intermetallic Rb₃AuPb₄ (space group Imm2) | r2SCAN+rVV10 | atomic volume 40.5 A^3/atom
LaNbO4 (space group I41/a) | r2SCAN | energy relative to competing phases -83 meV/atom
rhodium sesquioxide (Rh₂O₃) (space group R-3c), temperature: 300 | Boltzmann equation in PET-MAD, on a structure that the potential relaxed and DFT didn't | off-diagonal share of the lattice thermal conductivity at room temperature in an MLIP-based BTE calculation 0.0 % | relative contribution of four-phonon processes to the scattering of heat-carrying modes at room temperature, from the Boltzmann transport equation with a machine-learned potential 2 % | mean free path above which phonons carry half of the heat at room temperature (Boltzmann transport, machine-learned potential) 173.8 nm
PdSr₂SiC₆ (space group R3m) | PBEsol | mass density 4.34 g/cc | density of states at the Fermi level 0.38 per eV per atom